DFT results

Within SG4, TiAuZn2 (110) [Fm-3m] (8.7 Å thick film) is found to have a calculated band gap of 0.00 eV.